HISS gives a W_Hf center in m-hafnium dioxide (net magnetization 2 μB (q = -2), 1 μB (q = -3), metastable geometry for q = -3) (remark: one charge is never the lowest (negative U); the same atoms are lower as another defect; such values missed their lab check) a vertical excitation energy from the defect level to the CBM, initial charge state -3 of 1.19 eV. rev-vdW-DF2 gives CH₂CO* + O* -> CHCO* + OH* on Ru (101̄1) (remark: this method missed its lab check) an activation energy relative to the separately adsorbed reactants of 1.44 eV. DFT (r2SCAN) gives a Zn atom (bonded to 4 O at 1.86 to 2.38 Å) in amorphous InGaZnO4 of low density (5.24 g/cm³) (defect-free, quenched sample 3) (remark: such values missed their lab check; a learned potential made the glass) a QCC C_Q for Zn-67 of 42.4 MHz and an asymmetry parameter η of the electric field gradient tensor of 0.46. r2SCAN ΔSCF on r2SCAN+rVV10 geometries gives a C atom (in C3H6O; bonded to 3 H and C; 0.3 Å above the adsorbate-free surface's top heavy atom) of reacted acetone (inserted into a surface Si-O bond) on dehydrated amorphous SiO₂ with strained, exposed Si sites and 1.4 free OH/nm² (adsorbed at an areal density of 0.69/nm²) (remark: not checked against measurements; one small patch, and a learned potential made the glass; the surface is metastable, as it has a lower form; other products may be lower) a core-level C 1s binding-energy shift (relative to C bonded to 3 H and C in gaseous acetone) of -0.96 eV, an initial-state part of the C 1s shift (relative to C bonded to 3 H and C in gaseous acetone) of -0.07 eV and a final-state (screening) part of the C 1s shift (relative to C bonded to 3 H and C in gaseous acetone) of -0.89 eV. CCSD(T)//PBE0-D3(BJ) gives the gas-phase reaction Hf(NMe2)(OMe)3 → HfH(OMe)3 + MeN=CH2 (remark: not checked against measurements; the saddle lies below the separated products) a single-step barrier height in enthalpy at 298 K of 177.9 kJ/mol. HSE06 (relaxed in HSE06) predicts that interstitial F in amorphous In-Ga-Zn oxide (In:Ga:Zn = 1:1:4) (at a site where it rests at charge -1 as a fluoride ion, with F bonded to Zn at 2.05 Å, In at 2.14 Å, Zn at 2.18 Å, Fermi level at the conduction band minimum, against ½F2) (remark: a learned potential made the glass; not checked against measurements; one site in one model; includes a lasting rearrangement of the glass) has a defect formation energy, q = -1 of -3.18 eV. transition-state theory on rev-vdW-DF2//r2SCAN+rVV10 gives the reaction Hf(NEtMe)4 → C12H31HfN4* + H* (by C-H scission; Hf(NEtMe)4 = tetrakis(ethylmethylamido)hafnium) at a full inhibitor layer of butanal (bound by butanal → C4H7O* + ½ H2; 4.0 per nm²), less one molecule per cell, on bare W(110) (1.48 nm² cell, gas at 10 Pa) (remark: not checked against measurements; a product has no bond to the surface, and might desorb; with estimated vibrations) a log10 kr (reverse reaction, kr in s⁻¹) at 250 °C of 7.5. DFT-PBEsol gives polar orthorhombic (Pca21) Hf0.5Zr0.5O2 with Ca on 3.12% of the cation sites and compensating vacancies on 1.56% of the O sites ((001) film at 0% biaxial strain, one quasi-random Zr16Hf15CaO63 cell, lowest unconstrained path found for polarization reversal in 32 formula units) (remark: not checked against measurements) a ferroelectric switching energy barrier of 33.4 meV per formula unit.